Compound, Case, Functional, Remark, Peak cross-section of the O K-edge absorption (1st of 4 peaks) [Mb], Peak cross-section of the O K-edge absorption (2nd of 4 peaks) [Mb], Peak cross-section of the O K-edge absorption (3rd of 4 peaks) [Mb], Peak cross-section of the O K-edge absorption (4th of 4 peaks) [Mb]
low-density non-crystalline InGaZnO4 (mass density 5.53 g/cm³), "O atom (neighbours In at 2.08 Å (which has 4 O), In at 2.18 Å (5 O), In at 2.28 Å (6 O), In at 2.33 Å (5 O); 2.65 Å from the defect) at an O vacancy (charge +2; the missing O was bonded to 3 In and 1 Ga; nearest metals In at 1.7 Å, Ga at 2.5 Å, In at 2.5 Å, In at 2.6 Å and Zn at 3.0 Å), 1 eV broadening, energy scale calibrated to ZnO's measured peak", r2SCAN with a full core hole, not checked against measurements; a learned potential made the glass; includes a lasting rearrangement of the glass, 1.02, 0.75, 0.77, 0.36